r2SCAN predicts that a (11-20)-oriented rhombohedral C4 Hf2 Mo1 Nb1 surface in R3m, rhombohedral (film thickness 8.0 Å) has a surface energy σ of 3.20 J/m².

HSE06 gives rhombohedral Ga4 Ir1 Rh2 Sr1 in R-3m, rhombohedral a calculated band gap of 0.00 eV.

r2SCAN gives monoclinic ordered In₀.₃₇₅Ga₀.₆₂₅N in Pm, monoclinic a calculated maximum bandgap in the neighbourhood of the Fermi energy of 1.048 eV and a calculated energy gap between occupied and unoccupied states of 1.048 eV.

r2SCAN predicts that substitutional P on the Sb site (5-fold site) in orthorhombic Ir4 Sb3 Sn1 Sr2 in C222, orthorhombic (1/9 substitution) has a unit-cell parameter a of 6.503 Å, a lattice parameter b of 6.271 Å, a unit-cell edge length c of 10.61 Å, an average distance from the dopant site to its 5 nearest neighbors of 2.376 Å and a volume change per atom of -1.362 %.